DFT results

HSE06 ΔSCF on r²SCAN+rVV10 geometries predicts that a surface Ga atom (bonded to 3 As, and to N of the adsorbate; 0.2 Å below the adsorbate-free surface's top heavy atom) beside intact adsorbed Ta(NMe2)5 on pristine GaAs(110) (surface coverage 0.74 nm⁻²) (remark: its lab check passed, but had no case like this) has a core-level Ga 2p3/2 binding-energy shift (relative to the substrate's own line) of -0.16 eV.

HSE06 ΔSCF on r²SCAN+rVV10 geometries gives a surface Ga atom (bonded to 3 N, and to O of the adsorbate; level with the adsorbate-free surface's top heavy atom) beside intact adsorbed acetylacetone (enol) on pristine GaN(10-10) (surface coverage 1.01 nm⁻²) (remark: its lab check passed, but had no case like this; at best metastable, as a reacted form is lower) a core-level Ga 2p3/2 binding-energy shift (relative to the substrate's own line) of 0.32 eV.

HSE06 ΔSCF on r²SCAN+rVV10 geometries predicts that a surface Ga atom (bonded to 3 F and 3 O; 1.5 Å below the adsorbate-free surface's top heavy atom) beside reacted HfCl4 (split into Cl3Hf (on F and Ga) and Cl (on Ga)) on fluorinated β-Ga2O3(010), with 2.9 terminal F and 8.7 bridging F per nm² (coverage 0.73 per nm²) (remark: its lab check passed, but had no case like this; the surface is metastable, as it has a lower form; other products may be lower) has a core-level Ga 2p3/2 binding-energy shift (relative to the substrate's own line) of -0.21 eV.